Task: estimate the PET-OMAD-S (machine-learned potential) result for a (11-20)-oriented ordered Rb3P0.5As0.5 surface (space group P-6m2) (6.1 Å thick film) (remark: doubtful: the cells may differ in a second way, such as a distortion that only some of them made, so their differences needn't come from the stated change).
Answer: γ_surf 0.11 J m-2

Q: What does CHGNet 0.3.0 (machine-learned potential) give for a (101)-oriented LaCo2Ge2 surface (space group I4/mmm) (11.4 Å thick film)?
A: The γ_surf is 0.91 J m-2.

Q: What does SevenNet-0 (machine-learned potential) give for the (100) surface of ZrSiO4 (space group I-4m2) (3.8 Å film)?
A: The γ_surf is 0.50 J m-2.

Task: estimate the PBE+D3(BJ) result for the (001) surface of KSbO2 (space group C2/c) (4.6 Å film) (remark: doubtful: it includes the strain energy of another functional's geometry).
Answer: γ_surf 0.43 J m-2

Task: estimate the GGA-PBE result for a (11-20)-oriented ZnGeN2 surface (space group R3m) (6.4 Å thick film).
Answer: γ_surf 1.12 J m-2

Q: What does GGA-PBE give for a (11-20)-oriented HfTaN2 surface (space group P-6m2) (7.6 Å thick film)?
A: The γ_surf is 2.34 J m-2.

Task: estimate the MACE-MPA-0 (machine-learned potential) result for a (010)-oriented Cu2GeSe3 surface (space group Cc) (11.7 Å thick film).
Answer: γ_surf 0.37 J m-2

Task: estimate the GGA-PBEsol result for the (11-20) surface of In4GaP3As2 (space group R3m) (6.2 Å film).
Answer: γ_surf 0.64 J m-2

Experimentally, CdO (Fm-3m) has a mean surface energy of 0.5 J/m² (rough surface enthalpy from heat of dissolution of powder, heat of solution calorimetry).
Task: estimate the GGA-PBEsol result for a (110)-oriented CdO surface (space group F-43m) (10.8 Å thick film).
Answer: γ_surf 0.81 J m-2

Task: estimate the GGA-PBEsol result for a (110)-oriented Nb2RhGa surface (space group Pmmm) (9.3 Å thick film).
Answer: γ_surf 2.00 J m-2

Task: estimate the AM05 result for a (010)-oriented TiSi surface (space group Cmmm) (12.7 Å thick film) (remark: doubtful: it includes the strain energy of another functional's geometry).
Answer: γ_surf 1.45 J m-2

As measured, SiO2 (phase not stated) has a mean surface energy of 0.287 J/m² (surface free energy in vacuo).
Q: What does PW91 give for the (001) surface of alpha-cristobalite SiO2 (space group P41212) (12.4 Å film) (remark: doubtful: it includes the strain energy of another functional's geometry)?
A: The γ_surf is 1.89 J m-2.

Q: What does GGA-PBE give for a (010)-oriented ZnSnPAs surface (space group Cc) (12.3 Å thick film)?
A: The γ_surf is 0.59 J m-2.

Q: What does LDA give for the (11-20) surface of AgAl (space group R-3m) (10.4 Å film)?
A: The γ_surf is 1.11 J m-2.

Task: estimate the GGA-PBE result for the (11-20) surface of Mg3ZnO4 (space group R-3m) (4.5 Å film).
Answer: γ_surf 2.05 J m-2

Q: What does GGA-PBE give for the (11-20) surface of BeMgO2 (space group P3m1) (6.1 Å film)?
A: The γ_surf is 0.55 J m-2.

Q: What does optB88-vdW give for a (010)-oriented Nb3CN2 surface (space group Immm) (6.6 Å thick film) (remark: doubtful: it includes the strain energy of another functional's geometry)?
A: The γ_surf is 1.70 J m-2.

Task: estimate the PET-OMat-S (machine-learned potential) result for a (11-20)-oriented Mg3P2 surface (space group P-3m1) (6.2 Å thick film).
Answer: γ_surf 0.86 J m-2

Q: What does r²SCAN give for a (110)-oriented pyrite-type CoTe2 surface (6.7 Å thick film) (remark: doubtful: it includes the strain energy of another functional's geometry)?
A: The γ_surf is 0.64 J m-2.

Q: What does GGA-PBEsol give for a (110)-oriented Re2AlB2 surface (space group Cmmm) (11.7 Å thick film)?
A: The γ_surf is 3.09 J m-2.

Q: What does revPBE give for a (10-10)-oriented WAl5 surface (space group P6_322) (4.3 Å thick film) (remark: doubtful: it includes the strain energy of another functional's geometry)?
A: The γ_surf is 1.94 J m-2.

Q: What does BLYP+D3 give for a (110)-oriented rock-salt ZnO surface (6.1 Å thick film)?
A: The γ_surf is 1.98 J m-2.

Q: What does PET-OMat-S (machine-learned potential) give for a (100)-oriented CrMn2Se3 surface (space group Immm) (3.7 Å thick film)?
A: The γ_surf is 0.36 J m-2.

Task: estimate the SevenNet-l3i5 (machine-learned potential) result for the (11-20) surface of WC-type VN (space group P-6m2) (6.8 Å film).
Answer: γ_surf 2.97 J m-2